Calculated properties

Q: What does vdW-DF2 give for hexafluorobutadiene adsorbed on W(110), with half a layer of O in threefold hollows (2×1) (0.88 intact molecules per nm²)?
A: The shortest bond from adsorbate C to surface W is 2.26 Å.